First-principles data

reaction N2H4* → 2 NH2* on Ru(0001) precovered with 3.1 Me-amd per nm², 1.59 nm² cell, Me-amd: N,N'-dimethylacetamidinate | rev-vdW-DF2 (remark: not checked against measurements) | energy change of the surface reaction, each species adsorbed on its own: -2.04 eV